Simulation summary

## defect chalcopyrite zinc aluminum telluride, (1 0 0) surface plane
r2SCAN+rVV10 results
VBM depth below vacuum: 5.53 eV

## MgHg2Te3 (Cc)
r2SCAN+rVV10, averaged at 300 K results
mean hole effective mass m_h*: 0.62 m_0

## HoPdZn (P-62m), (11-20) surface plane
r2SCAN results
surface energy per unit area: 1.30 J/m^2

## CdIn2GeN4 (I-42m)
strained cells' stresses (r2SCAN+rVV10) results
longitudinal modulus M passed to AMSET: 237 GPa

## Mg3V2O8 (magnesium orthovanadate) (Cmce)
AMSET without the carriers' screening of phonons (r2SCAN's bands fitted to HSE06's, with spin-orbit coupling) results
AMSET-calculated electron mobility μ_e at 900 K: 0.0 cm² V⁻¹ s⁻¹
peak n-type thermoelectric power factor S²σ at 900 K from AMSET: 0.7 μW/(cm K²)
S (AMSET, n_e = 10¹⁹ cm⁻³, T = 900 K): -642 μV K⁻¹
maximum n-type thermoelectric figure of merit at 900 K for an assumed κ_L: 0.07
AMSET electron mobility along the second-best axis at 900 K: 0.0 cm² V⁻¹ s⁻¹
inverse electron lifetime due to polar phonons in the impurity-free crystal at 900 K: 933.1 per ps

## La2ZnO2 (I4/mmm)
phonons alone in r2SCAN, at 300 K results
electron mean free path λ at 300 K (r2SCAN, with any SOC correction): 4.4 nm
phonon contribution to the electrical resistivity at 300 K: 65.16 μΩ cm

## BaTi6O13 (barium hexatitanate) (P-1), gap: HSE06, wavelength: 589, thickness: 500
r2SCAN with independent particles and HSE06's gap, at long wavelengths results
static refractive index in the independent-particle approximation: 2.261
long-wavelength birefringence in the independent-particle approximation: 0.055

## Zn2SiO5 (Imm2)
r2SCAN results
mass per unit volume: 3.65 g/cm³
decomposition energy ΔE_d (compound minus competing phases): 115 meV/atom
atomisation energy per atom: 4.60 eV/atom

## BaBi2O6 (P-31m)
r2SCAN, harmonic results
lowest optical phonon frequency ω_opt(Γ) in r2SCAN (< 0 if imaginary): 86 1/cm
ω_max(Γ) (r2SCAN, no LO-TO splitting): 574 1/cm
minimum r2SCAN phonon frequency at cell-doubling zone-boundary points (negative if imaginary): 26 1/cm
r2SCAN imaginary soft-mode frequency (most negative value, 0 if none): 0 1/cm
highest lattice vibrational frequency from the r2SCAN meta-GGA: 585 1/cm
r2SCAN phonon frequency averaged over all modes: 304 1/cm

## Hg2SnSiP4 (I-4)
HSE06 results
κ_ph at 300 K along the most thermally conductive direction, from the BTE at the HSE06 level: 2.73 W/mK

## FeIn3 (P42/mnm), (1 0 1) surface plane
r2SCAN results
workfunction: 4.27 eV

## BaCa2Si3O9 (P-1)
r2SCAN results
mass per unit volume: 3.71 g/cm³
decomposition energy ΔE_d (compound minus competing phases): -8 meV/atom
atomisation energy per atom: 6.33 eV/atom
experiment: density = 3.73 g/cm³ (walstromite, synthetic, X-ray cell)

## Mg2SiO4 (dimagnesium silicate) (Fd-3m)
r2SCAN results
mass per unit volume: 3.58 g/cm³
decomposition energy ΔE_d (compound minus competing phases): 53 meV/atom
atomisation energy per atom: 5.80 eV/atom
experiment: density = 3.559 g/cm³ (γ, ringwoodite, spinel, 298 K)

## Pm6ZnSe4 (Cmcm)
r2SCAN+rVV10 results
ΔE_f: -1.61 eV/atom

## W2Al3Ge (P1)
r2SCAN results
cell volume per atom: 15.0 Å^3/atom

## ZnIn2GeN4 (Pc), temperature: 600, bands: hse06, carriers: holes, doping: 19
perturbation theory (r2SCAN) results
electronic relative permittivity ε_el provided to AMSET: 6.8